Calculated properties

self-trapped holes (a peroxide at charge +2) in amorphous InGaZnO4 (cooled at 3 K/ps), on atoms within a few Å of an O site at the top of the valence band, originally bonded to Ga at 1.86 Å, Zn at 2.01 Å, Ga at 2.08 Å, Zn at 2.16 Å / r²SCAN (remark: a learned potential made the glass; not checked against measurements, and a related check on crystals missed; a single hole may be bound too weakly; one site in one model; includes a lasting rearrangement of the glass; the holes would rather be in the valence band) / effective correlation energy U -0.29 eV
diamond cubic Si (space group Fd-3m), (As_Si–As_Si) defect complex, total magnetization (μB): 1 for q = +1, 0 for q = 0 / r2SCAN + one-dimensional multiphonon theory with HSE06 coupling (remark: it has rearranged away from the named sites; the pair isn't bound at some charges; one vibration describes it poorly; such values missed their lab check badly, and real capture can be far faster) / direct multiphonon capture cross-section at 300 K (hole capture at charge 0) 9.3e-16 cm²
gaseous SiCl2(NHtBu), name: (tert-butylamido)dichlorosilicon / G0W0@ωB97X-D3(BJ)//ωB97X-D3(BJ) (remark: not checked against measurements) / binding energy of occupied level 19 (counted from the highest, with levels of like energy grouped) 19.1 eV / binding energy of occupied level 20 (counted from the highest, with levels of like energy grouped) 22.8 eV / binding energy of occupied level 21 (counted from the highest, with levels of like energy grouped) 24.7 eV / binding energy of occupied level 22 (counted from the highest, with levels of like energy grouped) 24.9 eV / binding energy of occupied level 23 (counted from the highest, with levels of like energy grouped) 25.6 eV / binding energy of occupied level 24 (counted from the highest, with levels of like energy grouped) 28.1 eV
Si₂₈B₆P₄O₇₅ model of BPSG with three B and two P for every 14 Si, reaction Si-O + CH3OH → Si-OCH3 + H-O of one molecule with one Si-O bond, single representative site in the absence of the molecule, bond length 1.6 Å, bond angle 138° at O, nearest neighbors 4 O for the attacked Si and 2 Si for the leaving O / r2SCAN+rVV10 (remark: the glass is a bond-switching model) / Bader charge of the attacked Si 3.26 e / Bader charge of the leaving O -1.63 e